| formula | space group | system | method | remark | result | experimental value |
|---|---|---|---|---|---|---|
| intermetallic AlV | P-6m2 | (11-20)-oriented surface, 5.5 Å slab | DFT-PBEsol | - | work function 4.1 eV | - |
| wurtzite GeC | P6₃mc | (10-10)-oriented surface, 8.4 Å thick hydrogen-passivated film | DFT (LDA) | - | electron affinity 1.8 eV | - |
| CuPt-ordered InGaAs2 | R3m | neutral As-on-In antisite, 28-atom cell | DFT-PBEsol | - | mean outward shift of the defect site's first shell of neighbours -0.016 Å; largest shift of a host atom 0.092 Å | - |
| barium silicide (Ba₅Si₃) | P4/ncc | neutral N at an interstitial site, 32 atoms per supercell | DFT-PBE | doubtful: the average over energy may be far from the value at the Fermi level itself, and can even change the other way | density of states within about 0.4 eV of the Fermi level 0.545 states/eV per atom | - |
| Ca₂Cd₂SbAsI₂ | Fmm2 | - | DFT-PBE | - | shear modulus (Hill average) 3.78 GPa; Young's modulus (Hill average) 10.49 GPa; highest zone-centre vibration of the computed cell 217.8 cm⁻¹; energy of mixing from CaCdAsI and CaCdSbI in the Pmm2 structure -0.671 meV/atom; Poisson's ratio (Hill average) 0.389; longitudinal speed of sound in a polycrystal 2.372 km/s | - |
| CaMg9Fe2 | P6/mmm | - | MACE-MPA-0 (machine-learned potential) | - | energy of formation 0.2 eV per atom | - |
| copper oxide (Cu₂O) | Pn-3m | (111)-oriented surface, 9.8 Å slab | HSEsol | - | computed band gap 1.9 eV | bulk Cu2O (Pn-3m): band gap = 2.16 eV |
| InGa3Te2Se2 | P3m1 | neutral Se vacancy (site 2 of 2), 32-atom cell, from the pure elements | PBE+D4 | doubtful: it includes the strain energy of another functional's geometry | defect formation energy 2.8 eV | - |